Compound, Space group, System, Theory, Remark, Total net spin on hafnium atoms [electrons], Total net spin on lutetium atoms [electrons], Total net spin on oxygen atoms [electrons]
orthorhombic HfO2, Pca2_1, "lutetium substitutional on hafnium, charge state +1, total spin 1, approximate point group C1", PBEsol on HSE06 geometries, "a lower, rearranged state exists; the electron may be partly the host's own", -0.06, 0.02, 2.04